r²SCAN+rVV10 run on HBr on clean CoSi2(111) with a Si-Co-Si trilayer termination, associative (non-dissociative) adsorption at 0.91 nm⁻² (remark: at best metastable, as a reacted form is lower in r2SCAN+rVV10) finished: surface preparation energy (distortion to the adsorption geometry) = 0.00 eV, adsorbate deformation energy = 0.01 eV, interaction term of the adsorption energy, with adsorbate and surface in their deformed geometries = -0.24 eV, nonlocal dispersion contribution to the adsorption energy = -0.12 eV, ΔZPVE upon adsorption = 0.01 eV, highest harmonic ν̃ of the adsorbate = 2291 cm^-1
r²SCAN+rVV10 run on Al(NMe2)3 adsorbed on Si(100)-(2×1), with one Cl on each dimer atom, associative (non-dissociative) adsorption at 0.85 nm⁻² (remark: the gap nearly closes, so it's sensitive to the cell and method; at best metastable, as a reacted form is lower in r2SCAN+rVV10) finished: surface preparation energy (distortion to the adsorption geometry) = 0.00 eV, adsorbate deformation energy = 0.01 eV, interaction term of the adsorption energy, with adsorbate and surface in their deformed geometries = -0.56 eV, nonlocal dispersion contribution to the adsorption energy = -0.42 eV
r²SCAN+rVV10 run on Hf(NEtMe)4 adsorbed on Si0.5Ge0.5(100)-(2×1), with one Cl on each dimer atom, coverage 0.41 per nm², intact (remark: the gap nearly closes, so it's sensitive to the cell and method; one random arrangement of the alloy) finished: surface preparation energy (distortion to the adsorption geometry) = 0.00 eV, adsorbate deformation energy = 0.07 eV, interaction term of the adsorption energy, with adsorbate and surface in their deformed geometries = -0.74 eV, nonlocal dispersion contribution to the adsorption energy = -0.52 eV
r²SCAN+rVV10 run on CH2F2 adsorbed on hydroxylated anatase TiO2(001) with 4.7 × 10¹⁴ terminal OH per cm², associative (non-dissociative) adsorption at 0.78 nm⁻² (remark: the real surface's reconstruction is left out) finished: surface preparation energy (distortion to the adsorption geometry) = 0.02 eV, adsorbate deformation energy = 0.01 eV, interaction term of the adsorption energy, with adsorbate and surface in their deformed geometries = -0.41 eV, nonlocal dispersion contribution to the adsorption energy = -0.15 eV, ΔZPVE upon adsorption = 0.02 eV, highest harmonic ν̃ of the adsorbate = 3141 cm^-1
r²SCAN+rVV10 run on 1,3-dimethylimidazol-2-ylidene adsorbed on α-cristobalite SiO2(101) with 2.4 OSiMe3 and 2.4 OH per nm², associative (non-dissociative) adsorption at 0.61 nm⁻² (remark: distant slab atoms move, so it may depend on the cell's size; one of several forms of this termination) finished: surface preparation energy (distortion to the adsorption geometry) = 0.56 eV, adsorbate deformation energy = 0.05 eV, interaction term of the adsorption energy, with adsorbate and surface in their deformed geometries = -1.70 eV, nonlocal dispersion contribution to the adsorption energy = -0.49 eV
r²SCAN+rVV10 run on SiMe3(NMe2) adsorbed on bare bixbyite In2O3(111), associative (non-dissociative) adsorption at 0.56 nm⁻² finished: surface preparation energy (distortion to the adsorption geometry) = 0.20 eV, adsorbate deformation energy = 0.39 eV, interaction term of the adsorption energy, with adsorbate and surface in their deformed geometries = -2.03 eV, nonlocal dispersion contribution to the adsorption energy = -0.61 eV
r²SCAN+rVV10 run on InMe3 adsorbed on fluorinated α-Al2O3(0001), with 15.3 bridging F per nm², associative (non-dissociative) adsorption at 0.73 nm⁻² finished: surface preparation energy (distortion to the adsorption geometry) = 0.01 eV, adsorbate deformation energy = 0.01 eV, interaction term of the adsorption energy, with adsorbate and surface in their deformed geometries = -0.47 eV, nonlocal dispersion contribution to the adsorption energy = -0.31 eV
r²SCAN+rVV10 run on Ti(OiPr)4 adsorbed on bare cubic TaN(100), distorted, associative (non-dissociative) adsorption at 0.65 nm⁻² (remark: the thin slab distorts; the surface is metastable, as it has a lower form) finished: surface preparation energy (distortion to the adsorption geometry) = 1.26 eV, adsorbate deformation energy = 4.43 eV, interaction term of the adsorption energy, with adsorbate and surface in their deformed geometries = -11.02 eV, nonlocal dispersion contribution to the adsorption energy = -1.55 eV